When the Ge_{Si}–S_{Si} complex in diamond cubic Si (total spin moment of 0 μB in the +2 charge state and 1 μB in the +1 charge state) is calculated with DD-r2SCAN (remark: other motions may carry the capture; the carrier moves to other atoms on the way, and a lower barrier may exist; such barriers missed their lab check, and real ones can be far lower), the Marcus activation energy for electron capture by the defect in charge state +2 is 0.70 eV.
When Pd on Zr's site in monoclinic ZrO2 [P21/c] (net spin 1 μB at charge -1 and 0 μB at charge -2, in a metastable form at charge -1) is calculated with DD-r2SCAN (remark: the carrier changes its orbital on the way; the host also self-traps holes; such barriers missed their lab check, and real ones can be far lower), the non-radiative hole-capture barrier by Marcus theory, starting from charge state -2 is 0.22 eV.
When a C_{O} center in hexagonal La2O3 (total magnetic moment 0 μB for q = +4 and 1 μB for q = +3, metastable configuration at q = +3) is calculated with hybrid DFT (HSE06) (remark: it has rearranged away from the named sites; one charge is never the lowest (negative U); an unsure charge correction; such barriers missed their lab check, and real ones can be far lower), the Marcus activation energy for electron capture by the defect in charge state +4 is 0.03 eV.
We ran HISS on the Sc_{Al}–V_{Al} complex in wurtzite AlN (total spin moment of 2 μB in the -1 charge state and 1 μB in the -2 charge state) (remark: such barriers missed their lab check, and real ones can be far lower) and found that its Marcus activation energy for electron capture by the defect in charge state -1 is 2.20 eV and its non-radiative hole-capture barrier by Marcus theory, starting from charge state -2 is 1.11 eV.
When a Zn_{Hf} center in hafnon (HfSiO4) (total spin moment of 1 μB in the +1 charge state and 0 μB in the 0 charge state) is calculated with DFT (r2SCAN) (remark: the same atoms are lower as another defect; the spin is unsure; one charge would lose its carrier to a band; from an extrapolated curve; such barriers missed their lab check, and real ones can be far lower), the non-radiative hole-capture barrier by Marcus theory, starting from charge state 0 is 0.15 eV.
We ran hybrid DFT (HSE06) on the Bi_{Ge}–C_{Ge} complex in diamond-cubic Ge (total spin moment of 1 μB in the 0 charge state and 0 μB in the -1 charge state) (remark: such barriers missed their lab check, and real ones can be far lower) and found that its Marcus activation energy for electron capture by the defect in charge state 0 is 0.00 eV and its non-radiative hole-capture barrier by Marcus theory, starting from charge state -1 is 0.57 eV.
We ran HISS on the Hf_{In}–V_{O} complex in bixbyite In2O3 (In site surrounded by 6 O atoms averaging 2.19 Å away, m_tot(q = +2) = 1 μB, m_tot(q = +1) = 0 μB) (remark: the pair isn't bound at some charges; the host also self-traps holes; from an extrapolated curve; such barriers missed their lab check, and real ones can be far lower) and found that its non-radiative hole-capture barrier by Marcus theory, starting from charge state +1 is 1.42 eV.
When the C_{O}–Cu_{i} complex in alpha-quartz SiO2 [P3221, No. 154] (total magnetic moment 1 μB for q = 0 and 0 μB for q = -1, metastable configuration at q = 0) is calculated with hybrid DFT (HSE06) (remark: one vibration describes it poorly; such barriers missed their lab check, and real ones can be far lower), the Marcus activation energy for electron capture by the defect in charge state 0 is 0.87 eV.
We ran hybrid DFT (HSE06) on the C_{Si}–F_{C} complex in 4H-SiC (at the h site of Si and the k site of C, spin moment 1 μB in charge state +2 and 0 μB in charge state +1) (remark: may be a broken-symmetry spin state; one vibration describes it poorly; such barriers missed their lab check, and real ones can be far lower) and found that its non-radiative hole-capture barrier by Marcus theory, starting from charge state +1 is 1.03 eV.
We ran hybrid DFT (HSE06) on the P_{Ge}–V_{Ge} complex in zinc-blende Si0.5Ge0.5 [F-43m, No. 216] (ordered alloy, total magnetic moment 0 μB for q = +1 and 1 μB for q = 0, metastable configuration for q = 0) (remark: the same atoms are lower as another defect; such barriers missed their lab check, and real ones can be far lower) and found that its Marcus activation energy for electron capture by the defect in charge state +1 is 0.91 eV and its non-radiative hole-capture barrier by Marcus theory, starting from charge state 0 is 0.00 eV.
When Zr on C's site in C [Fd-3m] (net spin 1 μB at charge +1 and 0 μB at charge 0) is calculated with hybrid DFT (HSE06) (remark: such barriers missed their lab check, and real ones can be far lower), the non-radiative hole-capture barrier by Marcus theory, starting from charge state 0 is 0.03 eV.
When Sb on Al's site in rhombohedral LaAlO3 [R-3c] (net spin 1 μB at charge +1 and 0 μB at charge 0) is calculated with DFT (r2SCAN) (remark: one charge is never the lowest (negative U); from an extrapolated curve; such barriers missed their lab check, and real ones can be far lower), the Marcus activation energy for electron capture by the defect in charge state +1 is 0.02 eV and the non-radiative hole-capture barrier by Marcus theory, starting from charge state 0 is 0.36 eV.
When an Ir_{Ti} center in antiferrodistortive SrTiO3 (total spin moment of 2 μB in the +1 charge state and 1 μB in the 0 charge state) is calculated with HISS (remark: depends on the cell's size; may include a distortion of the host itself; such barriers missed their lab check, and real ones can be far lower), the Marcus activation energy for electron capture by the defect in charge state +1 is 0.31 eV and the non-radiative hole-capture barrier by Marcus theory, starting from charge state 0 is 0.25 eV.
We ran DFT (r2SCAN) on a Mg_{Ge} center in alpha-quartz GeO2 (net spin moment of 4 μB for the +2 charge state and 3 μB for the +1, metastable (not ground-state) structure at +2 and +1) (remark: the same atoms are lower as another defect; one charge would lose its carrier to a band; from an extrapolated curve; such barriers missed their lab check, and real ones can be far lower) and found that its non-radiative hole-capture barrier by Marcus theory, starting from charge state +1 is 0.42 eV.
When a Ge_{Y} center in cubic Y2O3 (6-fold O-coordinated Y site, mean distance 2.28 Å, total magnetic moment 0 μB for q = -1 and 1 μB for q = -2, metastable configuration for q = -1) is calculated with HISS (remark: one vibration describes it poorly; from an extrapolated curve; such barriers missed their lab check, and real ones can be far lower), the Marcus activation energy for electron capture by the defect in charge state -1 is 0.09 eV.
When the Ti_{Si}–H_{i} complex in beta-Si3N4 (total magnetic moment 0 μB for q = +1 and 1 μB for q = 0, metastable configuration at q = 0) is calculated with DFT (r2SCAN) (remark: such barriers missed their lab check, and real ones can be far lower), the Marcus activation energy for electron capture by the defect in charge state +1 is 1.12 eV, the height of the crossing point above the initial-state minimum in the configuration coordinate diagram, hole capture at q = 0 is 1.02 eV and the non-radiative hole-capture barrier by Marcus theory, starting from charge state 0 is 0.96 eV.